Computed values

Formula & Symmetry & Case & Functional & Remark & Result \\
\hline
BiSrO2Br & Cmcm & bismuth vacancy (V_Bi) & hybrid DFT (HSE06) & - & transition level above valence band (+2/+1) 0.32 eV; transition level below conduction band (+2/+1) 3.94 eV; transition level above valence band (+1/0) 1.14 eV; transition level below conduction band (+1/0) 3.11 eV; transition level above valence band (-2/-3) 1.82 eV; transition level below conduction band (-2/-3) 2.44 eV \\
SrTeSe2 & Pm & nitrogen substitutional on selenium (N_Se), site 2c at -0.01 0.25 0.65 & r²SCAN+rVV10 with HSE06 band edges & - & transition level above valence band (0/-1) 0.01 eV; transition level below conduction band (0/-1) 0.93 eV \\
Gd4Ca3O9 & R3 & neutral oxygen vacancy (V_O), site 9b at 0.04 0.71 0.48, O-rich & DFT (r2SCAN) & Another defect let the crystal relax to a form that is 2 meV per atom lower, so the crystal is unstable at 0 K, and these numbers are for the undistorted form & defect formation energy 6.35 eV \\
Al2Ru2LaB & P4/mmm & neutral boron vacancy (V_B), B-rich & DFT (r2SCAN) & - & unrelaxed formation energy 2.40 eV; change of net moment 0.0 μB \\
Sn2NiCa2 (001) & C2/m & outermost layer Ca, subsurface Sn & DFT (r2SCAN) & - & outer atoms move out from slab middle (Ca) 0.05 Å \\
Ir2La4Se & R-3m & - & r²SCAN+rVV10 & - & computed layer band gap 0.00 eV \\
V2O9Se2 & P2_1/c & tungsten substitutional on vanadium (W_V), site 4e at 0.04 0.17 0.43 & r²SCAN+rVV10 with HSE06 band edges & - & unpaired electrons (charge +1) 0.00; unpaired electrons (charge 0) 1 \\
CdZnSe2 & Cm & Zn vacancy, site 2a at 0.49 0 0.48 & r²SCAN+rVV10 with HSE06 band edges & further charges may be stable & transition level above valence band (+2/0) 0.12 eV; transition level below conduction band (+2/0) 1.73 eV; transition level above valence band (-1/-2) 0.84 eV; transition level below conduction band (-1/-2) 1.00 eV \\
AsP5 & Cm & phosphorus vacancy (V_P), site 2a at 0.04 0 0.49 & hybrid DFT (HSE06) & - & transition level above valence band (0/-1) 0.05 eV; transition level below conduction band (0/-1) 0.72 eV \\
BaCaMgSbP & Cmc21 & C on Sb's site & r²SCAN+rVV10 with HSE06 band edges & further charges may be stable & zero phonon line (hole capture at charge -1) 0.78 eV; relaxation energy (hole capture at charge -1) 0.33 eV; mean phonon energy (hole capture at charge -1) 26 meV; lower bound on the Huang Rhys factor (hole capture at charge -1) 12.6; classical barrier to nonradiative capture (hole capture at charge -1) 0.15 eV; emission peak if radiative (hole capture at charge -1) 0.45 eV \\
2H-SiC & - & silicon vacancy (V_Si), in the growth that favours it most & r²SCAN with HSE06 band edges & - & formation energy with Fermi level at valence band top (charge -4) 16.61 eV \\
wurtzite GaN & P6_3mc & complex formed by lithium in an interstitial position and a carbon substitutional on nitrogen (Li_i–C_N) & hybrid DFT (HSE06) & - & net spin moment (charge +1) 1 μB; net spin moment (charge 0) 0 μB \\